First-principles data

compound, symmetry, system, functional, density of states N(E) averaged over approximately E_F ± 0.4 eV [states/eV per atom]
ordered Hf0.25Zr0.5Ti0.25Si, "Pm, No. 6", "Na on the Zr site (site 1 of 2), 1 in 8", PBE, 0.401
CGe4Si7, "Cm, No. 8", "Ga on the Ge site (next to 2 Ge and 2 Si), 25% Ga", r2SCAN+rVV10, 0.133
Ta2Si3C5, "P3m1, No. 156", -, revPBE, 0.233
ordered Si1.5Ge0.5C, "P2_1, No. 4", -, GFN1-xTB (tight binding), 0.128